According to r²SCAN, SrCu2Al3 [Cmcm, orthorhombic] has a mean density of states in a window of roughly ±0.4 eV centred on E_F of 0.217 states/eV per atom.
According to HSE06, a neutral tin antisite on the germanium site (site 2 of 2) in SnGe5N8 [I-4, tetragonal] (28-atom cell) has a computed largest gap near E_F of 2.798 eV and a computed energy gap between occupied and unoccupied states of 2.798 eV.
At the r2SCAN+D3(BJ)-ATM level, neutral interstitial calcium in CaPd2Ga3 [P6/mmm, hexagonal] (36-atom cell, from the pure elements) shows an E_form of 1.51 eV.
At the HSE06 level, Fe3Pt4Ni2 [C2/m, monoclinic] shows a mean density of states in a window of roughly ±0.2 eV centred on E_F of 0.290 states/eV per atom, a spin polarisation near the Fermi level of -23.39 % and a largest local magnetic moment (spin contribution) of 3.661 μ_B.
According to optB86b-vdW, Zr4Pt2NiPd [Pm] (remark: doubtful: it includes the strain energy of another functional's geometry) has a ΔE_f of -0.84 eV per atom.
According to HISS, cadmium incorporated on the gallium sublattice in Fe6Ga2B [P31m, trigonal] (1 in 6) has a mean density of states in a window of roughly ±0.4 eV centred on E_F of 0.194 states/eV per atom, a spin polarisation near the Fermi level of -26.78 %, a net magnetic moment of the simulation cell (spin only) of 48.37 μ_B and a largest local magnetic moment (spin contribution) of 3.094 μ_B.
At the HSE06 level, the (10-10) surface of KCoCl3 [P63/mmc] (11.8 Å film) shows a computed band gap of 4.09 eV.
According to r²SCAN, the (10-10) Zr6Al2P surface [P-62m, hexagonal] (19.5 Å film) has a specific surface energy of 2.00 J/m².